{"compound": "α-cristobalite SiO2(101) with a single-silanol density of 4.9 nm⁻²", "system": "band of the O-H stretch of weakly hydrogen-bonded OH bonded to Si (2 modes per cell) at the reacting site before the step O-H* + SiMe2(NMe2)2 → O-SiMe(NMe2)2* + CH4, 1.6 nm² cell", "method": "DFT-PBEsol", "remark": "not checked against measurements; rough, from few k-points", "IR band intensity per simulation cell (sum over both field directions parallel to the surface) [km/mol]": 1100}
{"compound": "ZnO", "system": "pair made of a substitutional Ga impurity at the Zn site and a Zn-site vacancy, charge +1, spin 1, about Cs symmetry, nucleus: O with 4 Zn at 1.96 to 1.98 Å, 3.02 Å from the atom with the most spin, mean of 2 alike", "method": "r2SCAN on HSE06 geometries", "remark": "in a test radical the isotropic part was over 25% off the all-electron value", "¹⁷O isotropic hyperfine coupling constant [MHz]": -2.15, "¹⁷O axial hyperfine parameter b with A∥ = a + 2b [MHz]": -3.47}
{"compound": "gas-phase dissociative ionization e⁻ + HfCl3(NHMe) → HfCl2(NHMe)⁺ + Cl + 2 e⁻", "method": "CCSD(T)//ωB97X-D3(BJ)", "remark": "not checked against measurements", "reaction threshold energy from thermochemistry at 0 K [eV]": 12.20}
{"compound": "removal of one iodine atom from an isolated NiOI molecule to leave NiO", "method": "PBE0-D3(BJ)//ωB97X-D3(BJ)", "remark": "not checked against measurements", "dissociation energy at 0 K [eV]": 2.49}
{"compound": "diamond (C)", "system": "W interstitial", "method": "DFT-r2SCAN", "Bader charge on W for defect charge state q = +2 [e]": 1.79, "Bader charge on W for defect charge state q = +1 [e]": 1.70, "Bader charge on W for defect charge state q = 0 [e]": 1.57, "Bader charge on W for defect charge state q = -1 [e]": 1.68}
{"compound": "conversion of adsorbed CH3CCH3 and adsorbed oxygen into adsorbed CH3CCH2 and adsorbed OH on W(110)", "method": "optB88-vdW//rev-vdW-DF2", "remark": "not checked against measurements", "reaction energy with each species adsorbed separately [eV]": 0.12}
{"compound": "(Al, F) co-doped rutile TiO2 with 2 Al replacing Ti and 2 F replacing O in 8 formula units", "system": "lowest arrangement found, stress-free, space group Cm", "method": "DFT (LDA)", "remark": "not checked against measurements", "calculated bandgap energy [eV]": 2.21}
{"compound": "Mo(110) (clean surface)", "system": "C atom (bonded to 3 H and C; one of 2 alike) of intact adsorbed SiMe3(NEt2), coverage 0.89 per nm²", "method": "RPBE ΔSCF on r2SCAN+rVV10 geometries", "remark": "not checked against measurements; the hole is probably overscreened in this small cell; a charge-transfer final state, so the main line may lie higher", "core-level C 1s binding-energy shift (relative to C bonded to 3 H and C in gaseous SiMe3(NEt2), after adding the adsorbate-free surface's work function) [eV]": -0.21}